Computed values

Calculations on Fe–Zr–Si metallic glass (64 at.% Fe, 17 at.% Zr and 19 at.% Si) with DFT-r2SCAN (remark: a learned potential made the glass; this method failed its lab check) yield a vibrational thermal conductivity at 300 K of 0.70 W/(m K).
With DFT-r2SCAN, we obtain for Co–Fe–Zr–B metallic glass (70 at.% Co, 10 at.% Fe, 5 at.% Zr and 15 at.% B) (remark: a learned potential made the glass; this method failed its lab check) a vibrational thermal conductivity at 300 K of 0.87 W/(m K).
Calculations on amorphous Ni83P11Zr6 with DFT-r2SCAN (remark: a learned potential made the glass; some cells are partly ordered; this method failed its lab check) yield a vibrational thermal conductivity at 300 K of 0.91 W/(m K).
Calculations on amorphous Co61Fe23P16 with DFT-r2SCAN (remark: a learned potential made the glass; this method failed its lab check) yield a vibrational thermal conductivity at 300 K of 0.91 W/(m K).
With DFT-r2SCAN, we obtain for amorphous Fe45B30Co25 (remark: a learned potential made the glass; this method failed its lab check) a vibrational thermal conductivity at 300 K of 0.91 W/(m K).
With DFT-r2SCAN, we obtain for Fe–Co–B metallic glass (53 at.% Fe, 14 at.% Co and 33 at.% B) (remark: a learned potential made the glass; this method failed its lab check) a vibrational thermal conductivity at 300 K of 0.87 W/(m K).
Calculations on a-Fe–Ge (51 at.% Fe and 49 at.% Ge) with DFT-r2SCAN (remark: a learned potential made the glass; some cells are partly ordered; this method failed its lab check) yield a vibrational thermal conductivity at 300 K of 0.66 W/(m K).
Calculations on Fe–Y–B metallic glass (67 at.% Fe, 20 at.% Y and 13 at.% B) with DFT-r2SCAN (remark: a learned potential made the glass; this method failed its lab check) yield a vibrational thermal conductivity at 300 K of 0.60 W/(m K).
With DFT-r2SCAN, we obtain for Co–Zr–Al–Si metallic glass (74 at.% Co, 11 at.% Zr, 10 at.% Al and 5 at.% Si) (remark: a learned potential made the glass; this method failed its lab check) a vibrational thermal conductivity at 300 K of 0.84 W/(m K).
Calculations on Co–Zr–P metallic glass (60 at.% Co, 15 at.% Zr and 25 at.% P) with DFT-r2SCAN (remark: a learned potential made the glass; this method failed its lab check) yield a vibrational thermal conductivity at 300 K of 0.67 W/(m K).
With DFT-r2SCAN, we obtain for Fe–Si–B metallic glass (68 at.% Fe, 18 at.% Si and 14 at.% B) (remark: a learned potential made the glass; this method failed its lab check) a vibrational thermal conductivity at 300 K of 0.86 W/(m K).
Calculations on amorphous Fe56P18Si16Ta10 with DFT-r2SCAN (remark: a learned potential made the glass; this method failed its lab check) yield a vibrational thermal conductivity at 300 K of 0.66 W/(m K).
Calculations on Fe–Co–Nb–Si metallic glass (44 at.% Fe, 37 at.% Co, 12 at.% Nb and 7 at.% Si) with DFT-r2SCAN (remark: a learned potential made the glass; some cells are partly ordered; this method failed its lab check) yield a vibrational thermal conductivity at 300 K of 0.86 W/(m K).
Calculations on amorphous Fe56B24Si20 with DFT-r2SCAN (remark: a learned potential made the glass; this method failed its lab check) yield a vibrational thermal conductivity at 300 K of 0.82 W/(m K).
With DFT-r2SCAN, we obtain for amorphous Co91Ta5Zr4 (remark: a learned potential made the glass; some cells are partly ordered; this method failed its lab check) a vibrational thermal conductivity at 300 K of 0.91 W/(m K).
With DFT-r2SCAN, we obtain for Fe–Co–B metallic glass (78 at.% Fe, 12 at.% Co and 10 at.% B) (remark: a learned potential made the glass; this method failed its lab check) a vibrational thermal conductivity at 300 K of 0.95 W/(m K).
With DFT-r2SCAN, we obtain for Co–B metallic glass (68 at.% Co and 32 at.% B) (remark: a learned potential made the glass; this method failed its lab check) a vibrational thermal conductivity at 300 K of 0.89 W/(m K).
Calculations on amorphous Fe69Ni17P14 with DFT-r2SCAN (remark: a learned potential made the glass; some cells are partly ordered; this method failed its lab check) yield a vibrational thermal conductivity at 300 K of 0.90 W/(m K).
With DFT-r2SCAN, we obtain for amorphous Co59B35Sc6 (remark: a learned potential made the glass; this method failed its lab check) a vibrational thermal conductivity at 300 K of 0.83 W/(m K).
Calculations on Co–Mo–Sc metallic glass (74 at.% Co, 13 at.% Mo and 13 at.% Sc) with DFT-r2SCAN (remark: a learned potential made the glass; this method failed its lab check) yield a vibrational thermal conductivity at 300 K of 0.83 W/(m K).
Calculations on Fe–Sc–B metallic glass (59 at.% Fe, 12 at.% Sc and 29 at.% B) with DFT-r2SCAN (remark: a learned potential made the glass; this method failed its lab check) yield a vibrational thermal conductivity at 300 K of 0.77 W/(m K).
Calculations on amorphous Fe55P20Hf17B8 with DFT-r2SCAN (remark: a learned potential made the glass; this method failed its lab check) yield a vibrational thermal conductivity at 300 K of 0.51 W/(m K).
Calculations on Co–Hf–Si–B metallic glass (73 at.% Co, 6 at.% Hf, 5 at.% Si and 16 at.% B) with DFT-r2SCAN (remark: a learned potential made the glass; this method failed its lab check) yield a vibrational thermal conductivity at 300 K of 0.79 W/(m K).
With DFT-r2SCAN, we obtain for amorphous Co79Y21 (remark: a learned potential made the glass; this method failed its lab check) a vibrational thermal conductivity at 300 K of 0.64 W/(m K).
Calculations on amorphous Zr81Co19 with DFT-r2SCAN (remark: a learned potential made the glass; this method failed its lab check) yield a vibrational thermal conductivity at 300 K of 0.61 W/(m K).
With DFT-r2SCAN, we obtain for Fe–Zr–Co–P metallic glass (65 at.% Fe, 12 at.% Zr, 5 at.% Co and 18 at.% P) (remark: a learned potential made the glass; this method failed its lab check) a vibrational thermal conductivity at 300 K of 0.73 W/(m K).
Calculations on Ni–Si metallic glass (73 at.% Ni and 27 at.% Si) with DFT-r2SCAN (remark: a learned potential made the glass; some cells are partly ordered; this method failed its lab check) yield a vibrational thermal conductivity at 300 K of 0.91 W/(m K).
Calculations on amorphous Fe56Co19B15W10 with DFT-r2SCAN (remark: a learned potential made the glass; this method failed its lab check) yield a vibrational thermal conductivity at 300 K of 0.76 W/(m K).
Calculations on CoFeB metallic glass (atomic ratio Co:Fe:B = 60:20:20) with DFT-r2SCAN (remark: a learned potential made the glass; this method failed its lab check) yield a vibrational thermal conductivity at 300 K of 0.96 W/(m K).
With DFT-r2SCAN, we obtain for amorphous Co59Fe28Y13 (remark: a learned potential made the glass; this method failed its lab check) a vibrational thermal conductivity at 300 K of 0.78 W/(m K).
Calculations on Fe–Ni–Zr metallic glass (69 at.% Fe, 21 at.% Ni and 10 at.% Zr) with DFT-r2SCAN (remark: a learned potential made the glass; this method failed its lab check) yield a vibrational thermal conductivity at 300 K of 0.86 W/(m K).
Calculations on Fe–Co–B metallic glass (84 at.% Fe, 6 at.% Co and 10 at.% B) with DFT-r2SCAN (remark: a learned potential made the glass; this method failed its lab check) yield a vibrational thermal conductivity at 300 K of 1 W/(m K).